First-principles data

Crystal; Symmetry; System; Theory; Remark; Solute-vacancy binding energy (positive if they attract) [eV]
VN; P-6m2; Be diffusion by exchange with a vacancy, on the V sublattice, in a pair with one V vacancy; optB86b-vdW on r2SCAN geometries; "not checked against measurements; a structure wasn't relaxed in its final electronic state"; 1.17
TiC; Fm-3m; Fe diffusion by exchange with a vacancy, substitutional on the C site, paired with V_C; r2SCAN; not checked against measurements; 0.11
TiSi; Pnma; Bi diffusion by exchange with a vacancy, on the Si site, paired with a V_Si, axes b < c < a; optB86b-vdW on r2SCAN geometries; not checked against measurements; 1.26
TiSi₂; Cmcm; Zr diffusion by exchange with a vacancy, Ti-site substitution plus Ti vacancy, a < c < b cell convention; r2SCAN; not checked against measurements; 0.06
NbN; P-6m2; La migration by the vacancy mechanism, on Nb's site, paired with a vacancy of Nb; optB86b-vdW on r2SCAN geometries; not checked against measurements; 1.56
NiSi2; Fm-3m; Rh migration by the vacancy mechanism, on Ni's site, paired with a vacancy of Ni; RPBE on r2SCAN geometries; not checked against measurements; 0.01
RuSi; Pm-3m; La diffusion by exchange with a vacancy, substitutional on the Ru site, paired with V_Ru; PBEsol on r2SCAN geometries; not checked against measurements; 0.99
RuTi; Pm-3m; In migration by the vacancy mechanism, on Ru's site, paired with a vacancy of Ru; PBEsol on r2SCAN geometries; "not checked against measurements; a structure wasn't relaxed in its final electronic state"; 0.08